Within harmonic transition-state theory on r2SCAN+rVV10//rev-vdW-DF2, the reaction Si3H8* + Cl* → SiH3SiH2SiH2* + HCl* on Mo/Si-terminated tetragonal MoSi2(110) (remark: the same calculation in rev-vdW-DF2 missed its lab check on barriers; a bond is so stretched that an adsorbate may be little more than its pieces) is found to have a log10 of the reverse rate coefficient in s⁻¹ per surface site at 300 °C, for unit coverages of the reacting species of 10.8. The reaction Ta(NMe2)5 → Ta(NMe2)4* + NMe2* (Ta(NMe2)5 = pentakis(dimethylamido)tantalum) on bare Ru(0001) (1.01 nm² cell) was studied in rev-vdW-DF2//r2SCAN+rVV10 (remark: not checked against measurements), where its reaction energy to the adsorbed products, relative to the separated reactants equals -2.60 eV. [CrF(H2O)5]2+ in water (octahedrally coordinated, quartet spin state) was studied in B3LYP-D4/C-PCM with no outer waters, where its Cr–F bond length equals 1.823 Å, its minimum Cr–O(H2O) bond distance equals 2.005 Å and its greatest chromium–oxygen bond length to an aqua ligand equals 2.040 Å. The reaction Ga(CH3)* + 2 F* → GaF2(CH3)(g) at the added Ga atom (originally bonded to 6 F) on GaF3(01-12) with one added GaF3 unit (2.01 nm² cell) was studied in RPBE//r2SCAN+rVV10 (remark: not checked against measurements), where its E_des of the etch product equals 1.08 eV. A Zn dopant on a C site (Zn_C) in cubic CTa in Fm-3m was studied in r2SCAN, where its Zn Bader charge equals -0.94 e, its atomic magnetic moment of zinc equals 0.0 μ_B, its defect relaxation volume equals 10.1 Å3 and its nearest Zn–Ta separation equals 2.42 Å. An O atom (neighbours In at 2.05 Å (which has 5 O), In at 2.11 Å (4 O), In at 2.16 Å (5 O), Zn at 2.42 Å (4 O); 2.49 Å from the defect) at an O vacancy holding one H (charge 0; as H on metal; the missing O was bonded to 1 In, 1 Ga and 1 Zn; nearest metals Zn at 1.9 Å, Ga at 1.9 Å, In at 2.2 Å, Ga at 3.3 Å and Ga at 3.8 Å) in amorphous In-Ga-Zn oxide (In:Ga:Zn = 3:2:1) was studied in LAK on r2SCAN geometries (remark: not checked against measurements; a learned potential made the glass; this form is never the stable one in HSE06), where its A_iso(¹⁷O) equals -60.7 MHz, its smallest-magnitude principal value of the ¹⁷O hyperfine tensor equals -47.7 MHz, its intermediate-magnitude principal value of the ¹⁷O hyperfine tensor equals -48.0 MHz and its principal ¹⁷O HFCC (largest in magnitude) equals -86.5 MHz. Within HSE06-D3//r2SCAN+rVV10, CH3F adsorbed on H-terminated Si(100)-(2×1) with one H per dimer atom (0.85 intact molecules per nm²) (remark: not checked against measurements) is found to have an E_ads (negative for stable adsorption) of -0.21 eV. Within HSE06 on r2SCAN geometries, an O atom (bonded to 2 In, 1 Ga and 1 Zn; 3.67 Å from the defect) at an O vacancy holding one H (charge -1; as H on metal; the missing O was bonded to 2 In and 1 Zn; nearest metals In at 1.8 Å, In at 1.8 Å, Zn at 2.0 Å, Ga at 3.0 Å and Ga at 3.4 Å) in amorphous InGaZnO4 (cooled at 3 K/ps) (remark: such values missed their lab check; a learned potential made the glass; metals trap two of the electrons, and in HSE06 such forms are almost never as stable as charge +1) is found to have a ¹⁷O quadrupolar coupling constant C_Q of 3.12 MHz. Within rev-vdW-DF2, SiH2I2 adsorbed on Si-terminated CoSi2(111) precovered with 4.0 (Cp) per nm² (1.49 nm² cell) (remark: this method missed its lab check on clean surfaces; the clean surface's cell may differ in width) is found to have a change in adsorption energy relative to the clean surface (positive = weaker binding) of -0.02 eV. Within transition-state theory on rev-vdW-DF2//r2SCAN+rVV10, the reaction Ru(dmbd)(CO)3 → Ru(dmbd)(CO)2* + CO* (dissociative adsorption; dmbd = 2,3-dimethylbutadiene) on bare TiN(100) surface (1.16 nm² surface cell) (remark: r2SCAN+rVV10 missed its lab check on barriers) is found to have a log10[k(100 °C)/s⁻¹], starting from the adsorbed state of 4.1, a log10[k(200 °C)/s⁻¹], starting from the adsorbed state of 6.1, a log10[k(300 °C)/s⁻¹], starting from the adsorbed state of 7.4 and a log10[k(400 °C)/s⁻¹], starting from the adsorbed state of 8.3. Within HSE06, a substitutional C dopant adjacent to a H interstitial defect (C_Ge–H_i) in alpha-Ge (at the measured lattice, charge -1, C3v symmetry, local vibrational mode: the highest of 4, mainly a stretch of C-H) is found to have a harmonic vibrational frequency (64-site supercell, single k-point) of 2905 cm^-1. the gas-phase DEA reaction MoF5(SH) + e⁻ → MoF4(SH)⁻ + F was studied in ωB97M-V//ωB97X-D3(BJ) (remark: not checked against measurements), where its thermochemical onset at 0 K equals -0.19 eV.